{"compound": "Na2TeO3", "space_group": "Pma2", "method": "RPBE", "conduction-band effective mass [m₀]": 0.97}
{"compound": "calcite-type ScBO3", "space_group": "R-3c", "system": "(11-20) plane strained biaxially by +1%", "method": "DFT-PBE", "remark": "doubtful", "conduction-band effective mass [m₀]": 1.57}
{"compound": "HfZr2TiO8", "space_group": "I-4", "system": "+3% uniaxial strain along [001], other dimensions held", "method": "DFT-PBEsol", "conduction-band effective mass [m₀]": 2.82}
{"compound": "B2NP", "space_group": "P3m1", "method": "DFT-PBE", "conduction-band effective mass [m₀]": 0.42}
{"compound": "BN", "space_group": "P-6m2", "system": "(0001) plane strained biaxially by +1.5%", "method": "DFT-r2SCAN", "conduction-band effective mass [m₀]": 0.83}
{"compound": "Bi4PO4I", "space_group": "C2/m", "system": "biaxially strained by +1.5% in the (001) plane, cell otherwise fixed", "method": "DFT-PBEsol", "remark": "doubtful: the gap is so narrow that the bands may be inverted", "conduction-band effective mass [m₀]": 0.13}
{"compound": "MgCd2ZnS4", "space_group": "Cm", "method": "TPSS", "conduction-band effective mass [m₀]": 0.19}
{"compound": "V2Sn3O8", "system": "2D form, biaxial strain ε_∥ = +1.2%", "method": "DFT-PBE", "conduction-band effective mass [m₀]": 1.27}
{"compound": "HgTe", "space_group": "P3221", "system": "+1% biaxial strain in the (0001) plane", "measured": "unstrained HgTe (F-43m): electron mass 0.029 m_e", "method": "DFT-PBEsol", "conduction-band effective mass [m₀]": 0.51}
{"compound": "CrAuS2", "space_group": "R-3m", "method": "DFT-r2SCAN", "conduction-band effective mass [m₀]": 0.55}
{"compound": "WSnLi2O6", "space_group": "R3", "method": "optB88-vdW", "conduction-band effective mass [m₀]": 0.76}
{"compound": "1T-HfSe2", "space_group": "P-3m1", "method": "r2SCAN+D3(BJ)", "conduction-band effective mass [m₀]": 0.49}
{"compound": "ordered Sc0.6Ga0.4N", "space_group": "C2/m", "method": "DFT-PBE", "conduction-band effective mass [m₀]": 0.49}
{"compound": "Cu2AlInTe4", "space_group": "I-4", "method": "DFT-PBEsol", "conduction-band effective mass [m₀]": 0.06}
{"compound": "TiLi4S3O", "space_group": "Cmc2_1", "method": "RPBE", "conduction-band effective mass [m₀]": 2.95}
{"compound": "ordered MgGe0.5Si0.5O3", "space_group": "R3", "method": "mBJ", "conduction-band effective mass [m₀]": 0.49}
{"compound": "Sr2PdTeO6", "space_group": "I4/m", "method": "DFT-PBEsol", "conduction-band effective mass [m₀]": 1.32}
{"compound": "BeHgZn6S8", "space_group": "P3m1", "method": "DFT (LDA)", "conduction-band effective mass [m₀]": 0.19}
{"compound": "ordered Ga0.5Al0.5BN2", "space_group": "Cm", "method": "r2SCAN+D3(BJ)", "conduction-band effective mass [m₀]": 0.66}
{"compound": "ordered PbHg3Se0.5S0.5Te3", "space_group": "R3m", "method": "DFT-PBEsol", "remark": "doubtful: the gap is so narrow that the bands may be inverted", "conduction-band effective mass [m₀]": 0.23}
{"compound": "beta-HfNI", "method": "DFT (LDA)", "conduction-band effective mass [m₀]": 1.03}
{"compound": "tetragonal TiBaO3", "space_group": "P4mm", "system": "ε_[100] = -1%, uniaxial", "measured": "unstrained TiBaO3 (P4mm): electron mass 6.5 m_e", "method": "DFT-PBE", "remark": "doubtful", "conduction-band effective mass [m₀]": 0.66}
{"compound": "InScLuN3", "space_group": "Imm2", "method": "DFT-PBE", "conduction-band effective mass [m₀]": 0.38}
{"compound": "Sn2K2Se5", "space_group": "C2/c", "system": "external pressure of 3 GPa", "method": "DFT (LDA)", "conduction-band effective mass [m₀]": 0.35}
{"compound": "ScN", "space_group": "P6_3/mmc", "system": "(0001) plane strained biaxially by +1.5%", "method": "optB88-vdW", "conduction-band effective mass [m₀]": 0.38}
{"compound": "Au4LaCsO8", "space_group": "I-4", "method": "DFT-PBEsol", "conduction-band effective mass [m₀]": 1.44}
{"compound": "MgCrO4", "space_group": "Cmcm", "system": "+1% uniaxial strain along [001]", "method": "optB88-vdW", "conduction-band effective mass [m₀]": 2.69}
{"compound": "PtSnS4", "space_group": "P2/m", "method": "GLLB-SC", "conduction-band effective mass [m₀]": 0.49}
{"compound": "WNa3N3", "space_group": "Cc", "system": "(010) plane strained biaxially by +0.5%", "method": "DFT-PBE", "conduction-band effective mass [m₀]": 0.80}
{"compound": "ZrSiO4", "space_group": "P-4m2", "system": "in the ZrTiO4 lattice", "method": "DFT-PBE", "conduction-band effective mass [m₀]": 0.26}
{"compound": "Cu2MgO4", "space_group": "I4_1/a", "system": "external pressure of 1.5 GPa", "method": "WC", "conduction-band effective mass [m₀]": 2.10}
{"compound": "WMo3S8", "space_group": "Pmm2", "method": "DFT (LDA)", "remark": "doubtful", "conduction-band effective mass [m₀]": 0.72}